[r2SCAN meta-GGA] hexagonal Ni3Zr7 (P63mc): reflectance (450 nm) = 54 %, reflectance (550 nm) = 55 %, reflectance (633 nm) = 58 %, reflectance (650 nm) = 59 %
[r2SCAN meta-GGA] Ca6Pt2Au (Immm): reflectance (450 nm) = 71 %, reflectance (550 nm) = 75 %, reflectance (633 nm) = 66 %, reflectance (650 nm) = 66 %
[r2SCAN meta-GGA] cubic CuTi2Zn (Fm-3m): reflectance (450 nm) = 48 %, reflectance (550 nm) = 51 %, reflectance (633 nm) = 49 %, reflectance (650 nm) = 49 %
[r2SCAN meta-GGA] CaAgZnSn2 (I-4m2): reflectance (450 nm) = 57 %, reflectance (550 nm) = 49 %, reflectance (633 nm) = 48 %, reflectance (650 nm) = 47 %
[r2SCAN meta-GGA] tetragonal AuRh2Zr3 (P4/mmm): reflectance (450 nm) = 33 %, reflectance (550 nm) = 46 %, reflectance (633 nm) = 63 %, reflectance (650 nm) = 65 %
[r2SCAN+rVV10] trigonal AsHgSb (P3m1): reflectance (450 nm) = 69 %, reflectance (550 nm) = 69 %, reflectance (633 nm) = 63 %, reflectance (650 nm) = 62 %
[r2SCAN meta-GGA] AgZnGa4 (P2/c): reflectance (450 nm) = 81 %, reflectance (550 nm) = 80 %, reflectance (633 nm) = 79 %, reflectance (650 nm) = 79 %
[r2SCAN meta-GGA] hexagonal CaSi2 (P63mc): reflectance (450 nm) = 48 %, reflectance (550 nm) = 41 %, reflectance (633 nm) = 40 %, reflectance (650 nm) = 40 %